First-principles data

crystal & space group & method & remark & result \\
\hline
PrNiO3 & Pnma & HSE06 hybrid DFT & 4f moments left out & maximum absolute site-projected moment within Ni spheres 1.19 μ_B \\
rhombohedral Tl$_{6}$CoCl$_{8}$ & No. 166 & HSE06 hybrid DFT & - & maximum absolute site-projected moment within Co spheres 2.71 μ_B \\